First-principles data

r2SCAN+U predicts that tetragonal NpRb₂Br₂Cl₄ [I4/mmm, #139] has an electrons per atom (filled shells, Rb 4p) of 6.0, a band centre from the valence band top (filled shells, Rb 4p) of -9.36 eV, an electrons per atom (filled shells, Np 6d) of 2.2, an electrons per atom (filled shells, Np 5f) of 3.8, a band centre from the valence band top (filled shells, Np 5f) of -0.68 eV and an electrons per atom (filled shells, Br 4p) of 5.4.
DFT (r2SCAN) gives tetragonal BiAu₂Tb₅ [I4/mcm, #140] a shear modulus of 25.8 GPa, a Young's modulus of 68.5 GPa, a Poisson ratio of 0.33, a density of 10.7 g/cm³, a hydrostatic bulk modulus of 66.1 GPa and a universal anisotropy index of 0.65.